Hf2ZrNi4P4 (No. 121) by r2SCAN meta-GGA => theoretical density 8.244 g/cm^3, mean nearest-neighbour distance 2.357 angstrom, lattice parameter a 5.456 angstrom, lattice constant c 10.92 angstrom, average of the 4 shortest interatomic distances from the P site 2.355 angstrom
Ba3SnTe3S (No. 8) by r2SCAN meta-GGA => theoretical density 5.030 g/cm^3, mean nearest-neighbour distance 3.201 angstrom, lattice parameter a 31.19 angstrom, unit cell dimension b 4.799 angstrom, lattice constant c 8.369 angstrom, interaxial angle β in the conventional cell 94.61 °
Co2Ga3 (No. 116) by DFT (PBEsol) => theoretical density 8.214 g/cm^3, mean nearest-neighbour distance 2.297 angstrom, lattice parameter a 5.630 angstrom, lattice constant c 8.342 angstrom, average distance from the Ga site to its first coordination shell 2.387 angstrom
MgTiVO4 (Cm) by r2SCAN meta-GGA (remark: not the ground state) => theoretical density 4.275 g/cm^3, mean nearest-neighbour distance 1.976 angstrom, lattice parameter a 10.65 angstrom, unit cell dimension b 2.943 angstrom, lattice constant c 5.192 angstrom, interaxial angle β in the conventional cell 116.7 °
La2Rh3Hg (No. 166) by r2SCAN meta-GGA => theoretical density 10.81 g/cm^3, mean nearest-neighbour distance 2.845 angstrom, lattice parameter a 5.694 angstrom, lattice constant c 12.91 angstrom, average of the 6 shortest interatomic distances from the Hg site 2.708 angstrom
InAl3As4 (No. 65) by DFT (PBEsol) => theoretical density 5.327 g/cm^3, mean nearest-neighbour distance 2.637 angstrom
ZnVO3 (C2/c), spins alternating (001) planes by r2SCAN meta-GGA => theoretical density 5.060 g/cm^3, mean nearest-neighbour distance 1.866 angstrom
V2MoZrN4 (No. 187) by r2SCAN meta-GGA => theoretical density 7.235 g/cm^3, mean nearest-neighbour distance 2.119 angstrom, lattice parameter a 2.887 angstrom, lattice constant c 10.97 angstrom, average of the 6 shortest interatomic distances from the Zr site 2.298 angstrom
In4Sn4SbAs3 (No. 215) by r2SCAN meta-GGA => theoretical density 6.002 g/cm^3, mean nearest-neighbour distance 3.027 angstrom, lattice parameter a 7.076 angstrom, average of the 4 shortest interatomic distances from the As site 3.027 angstrom
Cr2MoZn12 (No. 87) by DFT (PBEsol) => theoretical density 7.769 g/cm^3, mean nearest-neighbour distance 2.657 angstrom, lattice parameter a 6.006 angstrom, lattice constant c 11.67 angstrom, average of the 12 shortest interatomic distances from the Zn site 2.708 angstrom
CoNb (No. 221) by r2SCAN meta-GGA => theoretical density 8.636 g/cm^3, mean nearest-neighbour distance 2.667 angstrom, lattice parameter a 3.079 angstrom, average of the 8 shortest interatomic distances from the Nb site 2.667 angstrom
Co5Al4Sn (No. 123) by DFT (PBEsol) => theoretical density 7.245 g/cm^3, mean nearest-neighbour distance 2.477 angstrom, lattice parameter a 2.841 angstrom, lattice constant c 14.80 angstrom, average of the 8 shortest interatomic distances from the Sn site 2.655 angstrom
LaScRh2Te2 (No. 115) by r2SCAN meta-GGA => theoretical density 7.682 g/cm^3, mean nearest-neighbour distance 2.800 angstrom, lattice parameter a 4.616 angstrom, lattice constant c 6.543 angstrom, average of the 4 shortest interatomic distances from the La site 2.928 angstrom
TaRu2Al2Ge (No. 139) by r2SCAN meta-GGA => theoretical density 9.876 g/cm^3, mean nearest-neighbour distance 2.575 angstrom, lattice parameter a 4.221 angstrom, lattice constant c 19.24 angstrom, average of the 8 shortest interatomic distances from the Ru site 2.556 angstrom
PtAg (No. 227) by r2SCAN meta-GGA => theoretical density 15.73 g/cm^3, mean nearest-neighbour distance 2.828 angstrom, lattice parameter a 7.998 angstrom, average of the 12 shortest interatomic distances from the Pt site 2.828 angstrom
NbMo3S2Se6 (No. 187) by r²SCAN+D3(BJ) => theoretical density 6.302 g/cm^3, mean nearest-neighbour distance 2.504 angstrom, lattice parameter a 3.305 angstrom, lattice constant c 25.59 angstrom, average of the 6 shortest interatomic distances from the Nb site 2.566 angstrom
HfTa2CrC3 (No. 160) by r2SCAN meta-GGA => theoretical density 12.41 g/cm^3, mean nearest-neighbour distance 2.160 angstrom, lattice parameter a 3.143 angstrom, lattice constant c 29.48 angstrom, average of the 3 shortest interatomic distances from the Cr site 2.012 angstrom
La3NiAl3Ge2 (No. 189) by DFT (PBEsol) => theoretical density 6.024 g/cm^3, mean nearest-neighbour distance 2.796 angstrom, lattice parameter a 7.179 angstrom, lattice constant c 4.333 angstrom, average of the 11 shortest interatomic distances from the La site 3.216 angstrom
GdAg2Zn (No. 15) by DFT (PBEsol) => theoretical density 9.306 g/cm^3, mean nearest-neighbour distance 2.718 angstrom, lattice parameter a 5.295 angstrom, unit cell dimension b 12.86 angstrom, lattice constant c 5.246 angstrom, interaxial angle β in the conventional cell 118.9 °
HgPb2ZnSeTe3 (No. 25) by DFT (PBEsol) => theoretical density 6.518 g/cm^3, mean nearest-neighbour distance 2.733 angstrom, lattice parameter a 4.506 angstrom, unit cell dimension b 9.260 angstrom, lattice constant c 6.973 angstrom, average of the 4 shortest interatomic distances from the Pb site 3.063 angstrom
MoCu12 (Im-3) by r2SCAN meta-GGA => theoretical density 8.791 g/cm^3, mean nearest-neighbour distance 2.498 angstrom, lattice parameter a 6.870 angstrom, average of the 11 shortest interatomic distances from the Cu site 2.573 angstrom
ZnY2Pd3 (P4/mmm) by r2SCAN meta-GGA => theoretical density 8.208 g/cm^3
Rb3NbTe4 (I-43m) by HSE06 hybrid DFT => theoretical density 4.038 g/cm^3, mean nearest-neighbour distance 2.999 angstrom, lattice parameter a 8.909 angstrom, average of the 4 shortest interatomic distances from the Nb site 2.616 angstrom
cubic titanium trialuminide, +0.75% biaxial strain in the (001) plane by r2SCAN meta-GGA => theoretical density 3.425 g/cm^3, mean nearest-neighbour distance 2.800 angstrom, min. Al–1NN distance 2.800 angstrom, distance from aluminum to the furthest atom in its first coordination sphere 2.817 angstrom, strain along the (001) plane normal -0.457 % [expt.: unstrained TiAl3 (D0_22, I4/mmm): density = 3.45 g/cm³]
NbCoGe (No. 62) by r2SCAN meta-GGA => theoretical density 8.928 g/cm^3, mean nearest-neighbour distance 2.440 angstrom, lattice parameter a 6.312 angstrom, unit cell dimension b 3.727 angstrom, lattice constant c 7.099 angstrom, average of the 13 shortest interatomic distances from the Nb site 2.850 angstrom
Ir2BC3 (No. 42) by DFT (PBEsol) => theoretical density 13.51 g/cm^3, mean nearest-neighbour distance 1.758 angstrom, lattice parameter a 5.356 angstrom, unit cell dimension b 9.365 angstrom, lattice constant c 8.457 angstrom, average of the 4 shortest interatomic distances from the Ir site 2.254 angstrom
LiBa4Nb3O12 (Im-3m) by HSE06 hybrid DFT => theoretical density 6.191 g/cm^3, mean nearest-neighbour distance 2.156 angstrom, lattice parameter a 8.198 angstrom, average of the 6 shortest interatomic distances from the Nb site 1.997 angstrom
ScNbO4 (I41/a) by r2SCAN meta-GGA => theoretical density 5.092 g/cm^3, mean nearest-neighbour distance 1.932 angstrom, lattice parameter a 5.006 angstrom, lattice constant c 10.51 angstrom, shortest Nb–X distance (X any atom) 1.885 angstrom
CsCN (cesium cyanide) (No. 59) by DFT (PBEsol) => theoretical density 2.910 g/cm^3, mean nearest-neighbour distance 1.842 angstrom, lattice parameter a 4.717 angstrom, unit cell dimension b 6.778 angstrom, lattice constant c 5.674 angstrom, average of the 8 shortest interatomic distances from the Cs site 3.349 angstrom [expt.: CsCN (cubic, Pm-3m): density = 3.34 g/cm³ (298 K)]
Zr4HgC2Bi (No. 187) by r2SCAN meta-GGA => theoretical density 8.999 g/cm^3, mean nearest-neighbour distance 2.522 angstrom, lattice parameter a 3.408 angstrom, lattice constant c 14.65 angstrom, average of the 6 shortest interatomic distances from the Hg site 3.120 angstrom
PtCu3 (Pmm2) by r2SCAN meta-GGA (remark: doubtful: two programs disagree under PBEsol) => theoretical density 12.66 g/cm^3
Ba4Rh2AgAuN2 (P4/mmm), P4/mmm order with 0% unlike pairs by r2SCAN meta-GGA => theoretical density 7.194 g/cm^3, mean nearest-neighbour distance 2.599 angstrom